DFT results

compound, theory, remark, "energy of a form that breaks surface bonds, relative to the lowest intact form [eV]"
"Co_6 on NH-terminated TiN(111), NH filling every site of the next N layer", r²SCAN+rVV10, "an idealized termination; this method missed its lab check; reactions weren't searched for, so a lower one may exist", -3.63